First-principles data

crystal  space group  system  functional  remark  formation energy [eV/atom]  lab value
Fr2KI3  P-3m1  P-3m1 order with 17% unlike pairs  PET-MAD-S 1.6+D3(BJ) (machine-learned potential)  -  -1.88  -
Cs2Li4Ac2BiSb3  Cm  -  r2SCAN+D3(BJ)-ATM  doubtful: it includes the strain energy of another functional's geometry  -0.95  -
ζ-Ti4N3  -  -  PET-MAD-S 1.6 (machine-learned potential)  -  -1.79  -
Ti2IrPtNi2Zn2  P-4m2  -  HSE  -  -0.65  -
CrFe3Te4  P-43m  -  optB88-vdW  doubtful: it includes the strain energy of another functional's geometry  0.15  -
CsNa2TaSe3O  Cm  -  SevenNet-0+D3(BJ) (machine-learned potential)  -  -1.36  -
ordered CdSe0.2Te0.8  I-4m2  -  GGA-PBEsol  -  -0.41  -
AuAsO4  C2/c  -  HSE  doubtful: two programs disagree under PBEsol  -0.74  -
Ca3Ag3AsP2  P-6  -  MS2  -  -0.77  -
Sn3Cd2S5  R3m  -  r2SCAN+rVV10  -  -0.57  -
CoNi5Al  I4mm  -  GAM  doubtful: it includes the strain energy of another functional's geometry  -0.13  -
KHf3O2  Immm  -  r2SCAN+D3(BJ)  doubtful: it includes the strain energy of another functional's geometry  -1.31  -
CeAu2P2  I4/mmm  -  PET-OMat-S (machine-learned potential)  -  -0.52  -
Cs3NbO4  I-42m  -  r²SCAN  -  -2.37  -
Sc5BiSe4  Immm  -  r²SCAN  -  -1.59  -
Heusler NbCo2Sn  -  -  HSE  doubtful: it includes the strain energy of another functional's geometry  -0.30  -
Zn3In2Se6  R3  -  HSE  -  -0.77  -
Rh3Ni3Ru2Al8  P4/mmm  -  GGA-PBEsol  -  -0.84  -
Cs2NiTe2  C2/m  -  OFR2  doubtful: it includes the strain energy of another functional's geometry  -0.75  -
Pb2Sn2SeS3  I4/mmm  -  WC  doubtful: it includes the strain energy of another functional's geometry  -0.55  -
NaCaCoH6  F-43m  -  MACE-MPA-0 (machine-learned potential)  -  -0.47  -
GaScAl2N4  I-4m2  -  MACE-MPA-0 (machine-learned potential)  -  -1.02  -
Fe6CdSi  R-3m  -  PET-OMat-S (machine-learned potential)  -  0.04  -
β-MoB2  -  -  r²SCAN  -  -0.44  MoB2 (hexagonal, P6/mmm): formation enthalpy = -96.2 kJ/mol (298 K)